DFT results

AlSeI (Pnma) by r2SCAN+rVV10 -> magnetization M 0.00 μB/atom
Li4ZnTeO6 (Fdd2) by DFT-HSE06 -> magnetization M 0.00 μB/atom
ScTi2B6 (R-3m) by DFT-r2SCAN -> magnetization M 0.00 μB/atom
Sr7Pb2V2N6 (C2/m) by r2SCAN+rVV10 -> magnetization M 0.00 μB/atom
LiNb2O4N (Cmcm) by DFT-r2SCAN -> magnetization M 0.00 μB/atom
ZrTaCo4 (F-43m) by DFT-r2SCAN -> magnetization M 0.83 μB/atom
La3BiO2S4 (P21/m) by r2SCAN+rVV10 -> magnetization M 0.00 μB/atom
Be2In2O5 (P-1) by DFT-r2SCAN -> magnetization M 0.00 μB/atom
Sr11EuBi12Cu12S36 (Pm) by DFT-r2SCAN (remark: the magnetic order is undecided) -> magnetization M 0.10 μB/atom
cubic SnWO4 by DFT-r2SCAN -> magnetization M 0.00 μB/atom
MgSc6C2O6 (Fmmm) by DFT-r2SCAN -> magnetization M 0.00 μB/atom
Ba2Ti2Si3O12 (P213) by DFT-HSE06 -> magnetization M 0.00 μB/atom
A15 Fe by DFT-r2SCAN -> magnetization M 2.69 μB/atom; vs experiment: Fe (α, bcc, Im-3m): saturation moment per atom = 2.21 μB
Na5SbO5 (C2/c) by DFT-r2SCAN -> magnetization M 0.00 μB/atom
TlTa6S4 (Pmc21) by DFT-r2SCAN -> magnetization M 0.00 μB/atom
La3O3(O2)2 (C2/m) by DFT-r2SCAN (remark: the magnetic order is undecided) -> magnetization M 0.10 μB/atom